Simulation summary

* Hf3ZrN4 (R-3m), (11-20) surface, 4.8 Å film: PBEsol calculated band gap 0.00 eV
* wolframite-type zinc tungstate, point defect N_O (2-fold site), 1 out of 16: r2SCAN lattice constant a 4.677 Å, lattice constant b 5.767 Å, lattice constant c 4.920 Å, mean distance from the doped site to its nearest neighbour 1.885 Å, change in volume per atom 0.927 %
* Cd1 N1 Sb1 Si1 (#156): PBEsol (remark: doubtful: it includes the strain energy of another functional's geometry) formation energy 0.08 eV/atom
* CoMg2Zn2O5 (Imm2): LAK largest spin moment on one atom 2.682 μB
* aluminum niobate (#60), (010)-oriented surface, d_slab = 5.6 Å: PBEsol electron affinity 3.55 eV
* Ag4 Cd1 Cu4 Zn3 (#25): PBEsol mean distance from Zn to its 16 nearest neighbours 3.022 Å
* BaSrTi2O6 (R3m), neutral O vacancy (6-fold site), 30-atom cell: PBE (remark: doubtful: the result may have an error that comes from the set-up or the analysis) mean outward shift of the defect site's first shell of neighbours 0.261 Å
* ordered In0.4Al0.6As (#8), point defect Hg_In, 1 out of 6: PBEsol lattice constant a 7.121 Å, lattice constant b 20.66 Å, lattice constant c 4.102 Å, mean distance from the doped site to its 4 nearest neighbours 2.598 Å, change in volume per atom -0.226 %
* Li2 Nb1 O6 Ta1 (#146): SevenNet-0+D3(BJ) (machine-learned potential) highest zone-centre vibration of the computed cell 871.5 cm⁻¹, energy of mixing from LiTaO3 and LiNbO3 in the R3c structure 1.016 meV/atom
* Al3 N1 P1 Sb1 (#8), (010)-oriented surface, d_slab = 5.4 Å: PBEsol calculated band gap 0.31 eV
* ScAlN2 (Cm): PET-OMAD-S (machine-learned potential) (remark: doubtful: it relaxed to a cell whose proportions differ from the given one's by over 8%) volume 11.7 Å³/atom
* niobium (#229), point defect H_i (q = 0), cell size N_atoms = 32: PBEsol (remark: doubtful) density of states within about 0.4 eV of the Fermi level 1.288 states/eV per atom